Simulation summary

tetragonal BaLa2O5Zn in I4/mcm, Cd_Zn center, 1 out of 4
functional: r2SCAN+D3(BJ)-ATM
substitution energy: 1.63 eV

YI3, La substituting for Y in a sheet, 1 in 8
functional: HSEsol
electron affinity: 3.24 eV